First-principles data

r²SCAN+rVV10 predicts that a wurtzite Al$_{0.67}$Sc$_{0.33}$N(0001) capacitor with short-circuited Pt(111) electrodes (8 cation planes thick, ordered alloy with zigzag chains of the rarer cation, fcc Pt strained to fit the film, abrupt single-domain model, polarized from bottom to top, with one N vacancy in the outermost layer at the top interface, one per 55 Å², neutral cell, planes counted from the interface that the polarization points away from) (remark: not checked against measurements) has an average cation Bader charge in cation layer 7 of 2.23 e and an average cation Bader charge in cation layer 8 of 2.13 e.